Formula	System	Functional	Strong-absorption onset (α = 10 μm⁻¹) [eV]	R at 589 nm [%]	Real refractive index (589 nm)	k at 589 nm	Real refractive index (193 nm)	k at 193 nm	lab value
hexagonal molybdenum disilicide	-1.5% uniaxial strain along [11-20], other dimensions held	HSE	1.729	50.14	5.629	1.100	3.290	3.437	unstrained MoSi2 (I4/mmm): refractive index = 4.752 (in the basal plane)